First-principles data

Calculations on surface decomposition of CH₂CH* to CH₂C* + H* on the Si termination of NiSi₂(111) with optB88-vdW//rev-vdW-DF2 (remark: the same calculation in rev-vdW-DF2 missed its lab check) yield an E_TS − E_IS, with the adsorbed reactant as initial state of 1.56 eV.
Calculations on sphalerite-type AlN with Ga occupying 66.7% of the cation sublattice (0 GPa, Ga₃₂Al₁₆N₄₈ quasirandom supercell, single configuration) with r²SCAN+rVV10 yield a unit-cell edge length a of 4.448 Å.
Calculations on TiCl4 adsorbed on a full inhibitor layer of aniline (bound by aniline → C6H6N* + ½ H2; 1.9 per nm²), less one molecule per cell, on bare Ru(0001) (1.57 nm² cell, gas at 10 Pa) with transition-state theory on rev-vdW-DF2//r²SCAN+rVV10 (remark: not checked against measurements; with estimated vibrations) yield a log10(θ) at adsorption-desorption equilibrium for the intact molecule, 250 °C, reactions ignored of 0.0.
With rev-vdW-DF2, we obtain for Zr interstitial within a freestanding 1T-ZrSe₂ monolayer (remark: a further charge may be stable) an equilibrium charge state at midgap of 1 e.
Calculations on the reaction TiCpCl3* + Al* → TiCpCl2* + AlCl* on Al-terminated Al3Ti(110) with harmonic transition-state theory on RPBE//rev-vdW-DF2 (remark: a lower path, on which other bonds change too, may exist; a lower minimum lies just before the saddle) yield a base-10 logarithm of the per-site forward rate constant in s⁻¹ at 200 °C and unit coverages of 0.8, a base-10 logarithm of the per-site forward rate constant in s⁻¹ at 300 °C and unit coverages of 2.7 and a base-10 logarithm of the per-site forward rate constant in s⁻¹ at 400 °C and unit coverages of 4.1.
With CCSD(T)//ωB97X-D3(BJ), we obtain for the gas-phase dissociative electron attachment e⁻ + Hacac → CH3C(O)CHC(CH2)OH⁻ + H (parent molecule: acetylacetone (enol)) (remark: not checked against measurements) a 0 K thermochemical threshold energy of 1.77 eV.
With scalar-relativistic r²SCAN, we obtain for the isolated neutral Co–Ge diatomic system (most stable electronic state found) an E_HOMO at R = 1.2 Å of -4.01 eV, an E_HOMO at R = 1.3 Å of -4.24 eV, an E_HOMO at R = 1.4 Å of -3.91 eV, an E_HOMO at R = 1.5 Å of -4.52 eV, an E_HOMO at R = 1.6 Å of -4.63 eV and an E_HOMO at R = 1.8 Å of -4.76 eV.
With r²SCAN+rVV10, we obtain for Ru_3/AlN(101̄0) (clean surface) (no reaction with the surface) (remark: this method missed its lab check; the flat form isn't level) an energy of the heaped or upright form less the flat-lying form of 0.62 eV.